Compound & Space group & Case & Theory & Remark & Result \\
\hline
IrO₂ & - & thin (100)-oriented layer, thickness ~9 Å, Se replacing the outermost O atoms & optB86b-vdW & - & near-Fermi-level density of states (DOS, window half-width ≈ 0.2 eV) 0.616 states/eV per atom \\
orthorhombic Pt₈Cr₂V & Immm & (001) slab, thickness t = 5.8 Å & DFT-HSE06 & - & WF 5.04 eV \\
monoclinic ordered Ga₀.₂₅Al₀.₇₅P₀.₅Sb₀.₅ & Cm & (010) slab, thickness t = 8.2 Å & HISS & - & calculated E_gap 1.88 eV \\
triclinic CuLi₅O₄ & P1̄ & (100) slab, thickness t = 13.2 Å & r2SCAN-L & doubtful: it includes the strain energy of another functional's geometry & surface energy γ 0.66 J m⁻² \\
BaSrMgPd & R3m & (11-20) surface, 11.4 Å film & r2SCAN+SOC & - & near-Fermi-level density of states (DOS, window half-width ≈ 0.2 eV) 0.659 states/eV per atom \\
triclinic Pd₃Sr₃Si & P1̄ & neutral palladium vacancy (V_Pd) (next to 3 Si), 28-atom supercell & DFT-r2SCAN & - & average outward displacement of the defect's nearest neighbors 0.039 Å; max. displacement of host atoms 0.217 Å \\
trigonal CoZr₆Si₂ & P31m & platinum atom occupying a cobalt lattice site (Pt_Co), substitution level 1/6 & SevenNet-l3i5 (machine-learned potential) & - & substitutional energy -1.18 eV \\
orthorhombic BiAgCa & Cmc2₁ & neutral silver vacancy (V_Ag), relative to the pure elements, supercell of 24 atoms & DFT-r2SCAN & - & defect formation enthalpy ΔH_f 0.12 eV \\
monoclinic Sn₅BaTe₆ & C2/m & (010) slab, thickness t = 20.4 Å & rev-vdW-DF2 & doubtful: it includes the strain energy of another functional's geometry & surface energy γ 0.45 J m⁻² \\
monoclinic NbSr₂N₃ & C2/c & - & MACE-MPA-0 (machine-learned potential) & - & heat of formation -1.11 eV/atom \\
orthorhombic BaRbBr₃ & Pmmn & (100) slab, thickness t = 12.2 Å & DFT-PBEsol & - & surface energy γ 0.22 J m⁻² \\
cubic RhAgCaH₆ & F4̄3m & iridium atom occupying a rhodium lattice site (Ir_Rh), substitution level 1/4 & B1WC & - & calculated maximum gap around the Fermi energy 3.217 eV; calculated HOMO-LUMO energy gap ΔE_HL 3.217 eV \\
tetragonal Al₈Ag & I4/mmm & - & PET-OMAD-S (machine-learned potential) & - & VRH shear modulus G 35.93 GPa; VRH Young's modulus 94.17 GPa; elastic stiffness constant C11 129.0 GPa; elastic stiffness constant C12 56.74 GPa; elastic stiffness constant C13 63.14 GPa; elastic stiffness constant C33 122.1 GPa \\
tetragonal GaPt₂Ti₂Sb & I4̄2d & - & LAK & doubtful: it includes the strain energy of another functional's geometry & heat of formation -0.94 eV/atom \\
monoclinic Pd₄Hf₃Ge₂Si₂ & C2/m & neutral silicon on the palladium site (Si_Pd), relative to the pure elements, supercell of 33 atoms & DFT-HSE06 & doubtful: it includes the strain energy of another functional's geometry & defect formation enthalpy ΔH_f 2.49 eV \\
rhombohedral Pt₃PdTe₃Se₅ & R3 & - & SCAN & doubtful: it includes the strain energy of another functional's geometry & heat of formation -0.29 eV/atom \\